First-principles data

1. HfZrAuZn (space group Amm2): r2SCAN plasma frequency 3.80 eV, rms Fermi velocity 3.58 ×10⁵ m/s, resistivity times mean free path 12.9 ×10⁻¹⁶ Ω m², lowest plasma frequency 2.55 eV, highest plasma frequency 4.33 eV, resistivity times mean free path along best axis 9.50 ×10⁻¹⁶ Ω m²